First-principles data

At the optB88-vdW level, HfW2N3 (R32) (remark: doubtful: it includes the strain energy of another functional's geometry) shows a formation energy of -0.89 eV atom⁻¹.
According to PBEsol, BiTaO4 (Cm) has a formation energy of -2.20 eV atom⁻¹.
According to PET-OMAD-S (machine-learned potential), Ba2Al3GaTe8 (P-42m) has a formation energy of -0.83 eV atom⁻¹.
At the r2SCAN level, ScZrP (P4/nmm) shows a formation energy of -1.12 eV atom⁻¹.